Rh2Ge [Fm-3m] / r²SCAN / reflectance at 450 nm 43 % / reflectance at 550 nm 46 % / reflectance at 633 nm 62 % / reflectance at 650 nm 63 %
La2 Ni2 Zn1 [Immm, #71] / r²SCAN / reflectance at 450 nm 57 % / reflectance at 550 nm 57 % / reflectance at 633 nm 56 % / reflectance at 650 nm 57 %
La2 O2 Sb1 [I4/mmm, #139] / r²SCAN / reflectance at 450 nm 18 % / reflectance at 550 nm 9 % / reflectance at 633 nm 37 % / reflectance at 650 nm 46 %
La6As2P3Te [C2/m] / r2SCAN+rVV10 / reflectance at 450 nm 32 % / reflectance at 550 nm 31 % / reflectance at 633 nm 33 % / reflectance at 650 nm 33 %